Compound	System	Functional	Remark	Common logarithm of the forward reaction rate coefficient (per second, from the adsorbed state) at 250 °C
amorphous HfO2 with 6.7 OH per nm²	reaction [C5H7O2]* + Hf(NEtMe)4 → NEtMe* + [C5H7O2]Hf(NEtMe)3* (Hf(NEtMe)4 = tetrakis(ethylmethylamido)hafnium) at a full inhibitor layer of acetylacetone (enol) (bound by Hacac + OH* → C5H7O2* + H2O; 3.3 per nm²), less one molecule per cell,, 1.19 nm² cell, gas at 10 Pa	transition-state theory on ωB97M-V//r2SCAN+rVV10	not checked against measurements; crowded by its periodic images; from a constrained structure, not a true saddle; one patch of a glass that a learned potential made; with estimated vibrations	-14.5
amorphous MoO3 with 4.1 OH per nm² (a model of molybdenum's native oxide)	reaction Ru(C6H6)(chd) → Ru(C6H6)* + chd (Ru(C6H6)(chd) = (benzene)(1,3-cyclohexadiene)ruthenium), 1.46 nm² cell, gas at 10 Pa	transition-state theory on HSE06-D3(BJ)//r2SCAN+rVV10	r2SCAN+rVV10 missed its lab check on sticking probabilities; a lower path may exist; an upper limit; from a constrained structure, not a true saddle; one patch of a glass that a learned potential made; with estimated vibrations	-5.4
amorphous SiO2 with 4.1 OH/nm²	reaction [C2H3O2]* + Ta(NMe2)5 → NMe2* + [C2H3O2]Ta(NMe2)4 (Ta(NMe2)5 = pentakis(dimethylamido)tantalum) at a full inhibitor layer of acetic acid (bound by AcOH + OH* → C2H3O2* + H2O; 3.4 per nm²), 1.45 nm² cell, gas at 10 Pa	transition-state theory on ωB97M-V//r2SCAN+rVV10	not checked against measurements; from a constrained structure, not a true saddle; one patch of a glass that a learned potential made; the slab has a lower form; with estimated vibrations	-6.1
amorphous Al2O3 with 7.2 OH/nm²	reaction O-H* + Mo(PhEt)2 → O-Mo(PhEt)(PhEt·H)* (Mo(PhEt)2 = bis(ethylbenzene)molybdenum) at a full inhibitor layer of ethanol (bound by EtOH + OH* → C2H5O* + H2O; 5.4 per nm²), less one molecule per cell,, 1.11 nm² cell, gas at 10 Pa	transition-state theory on optB88-vdW//r2SCAN+rVV10	not checked against measurements; a spectator ligand has slipped on or left its metal; an unconfirmed saddle; crowded by its periodic images; one patch of a glass that a learned potential made; the slab has a lower form; with estimated vibrations	-11.6
clean Cu(111) surface	reaction Ru(EtCp)2 → Ru(EtCp)* + EtCp* (Ru(EtCp)2 = bis(ethylcyclopentadienyl)ruthenium) at a full inhibitor layer of aniline (bound by aniline → C6H6N* + ½ H2; 5.4 per nm²), less one molecule per cell,, 1.48 nm² cell, gas at 10 Pa	transition-state theory on rev-vdW-DF2//r2SCAN+rVV10	not checked against measurements; a surface atom is drawn up, over an unknown barrier; from a constrained structure, not a true saddle; the top may be a constrained point on the way into the layer; with estimated vibrations	-37.9
non-crystalline Si3N4 with 4.3 surface NH2 and 4.3 surface NH per square nanometer	reaction N-H* + Ru(tmm)(CO)3 → N-Ru(CO)3(tmm·H)* (Ru(tmm)(CO)3 = tricarbonyl(trimethylenemethane)ruthenium) at a full inhibitor layer of trichloro(propyl)silane (bound by Si(nPr)Cl3 + H* → SiC3H7Cl2* + HCl; 2.6 per nm²), 1.16 nm² cell, gas at 10 Pa	transition-state theory on optB88-vdW//r2SCAN+rVV10	not checked against measurements; a higher saddle may lie on the way; from a constrained structure, not a true saddle; its edge-sharing tetrahedra may be unusually reactive; one patch of a glass that a learned potential made; the slab has a lower form; with estimated vibrations	-14.1
clean Ru(0001) surface	reaction Hf(NMe2)4 → Hf(NMe2)3* + NMe2* (Hf(NMe2)4 = tetrakis(dimethylamido)hafnium) at a full inhibitor layer of thiophene (bound by thiophene → C4H4S*; 2.5 per nm²), 1.57 nm² cell, gas at 10 Pa	transition-state theory on rev-vdW-DF2//r2SCAN+rVV10	not checked against measurements; from a constrained structure, not a true saddle; with estimated vibrations	-13.4
clean TiN (100) facet	reaction [C2H6N]* + MoCp2H2 → H* + [C2H6N]MoH(C5H5)2 (MoCp2H2 = bis(cyclopentadienyl)dihydridomolybdenum) at a full inhibitor layer of bis(dimethylamino)dimethylsilane (bound by SiMe2(NMe2)2 → SiC4H12N* + C2H6N*; 1.1 per nm²), 1.78 nm² cell, gas at 10 Pa	transition-state theory on optB88-vdW//r2SCAN+rVV10	not checked against measurements; from a constrained structure, not a true saddle; its electronic state is in doubt; the true top may be higher; with estimated vibrations	-14.6
bare Mo(110)	reaction AlEt3 → AlEt2* + Et* (AlEt3 = triethylaluminium) at a full inhibitor layer of butanethiol (bound by BuSH → C4H9S* + ½ H2; 5.9 per nm²), less one molecule per cell,, 1.54 nm² cell, gas at 10 Pa	transition-state theory on optB88-vdW//r2SCAN+rVV10	not checked against measurements; from a constrained structure, not a true saddle; the inhibitors move aside, over an unknown barrier; the top may be a constrained point on the way into the layer; with estimated vibrations	-24.6
bare W(110)	reaction Hhfac → C5HF6O2* + H* (by C-H scission; Hhfac = hexafluoroacetylacetone (enol)), 1.13 nm² cell, gas at 10 Pa	transition-state theory on optB88-vdW//r2SCAN+rVV10	r2SCAN+rVV10 missed its lab check on sticking probabilities; with estimated vibrations	2.5
amorphous Ta2O5 with 4.7 OH per nm²	reaction Hf(NO3)4 → Hf(NO3)3* + NO3* (with one of the surface's OH pulled off it and onto the Hf), 1.27 nm² cell, gas at 10 Pa	transition-state theory on rev-vdW-DF2//r2SCAN+rVV10	this method missed its lab check on sticking probabilities; one patch of a glass that a learned potential made; the slab has a lower form; with estimated vibrations	0.8
amorphous TiO2 with 4.1 OH/nm²	reaction HfCl4 → HfCl4* (between the inhibitors) at a full inhibitor layer of trimethoxy(propyl)silane (bound by Si(nPr)(OMe)3 + H* → SiC5H13O2* + CH4O; 2.0 per nm²), 1.46 nm² cell, gas at 10 Pa	transition-state theory on rev-vdW-DF2//r2SCAN+rVV10	not checked against measurements; from a constrained structure, not a true saddle; one patch of a glass that a learned potential made; the top may be a constrained point on the way into the layer; with estimated vibrations	4.1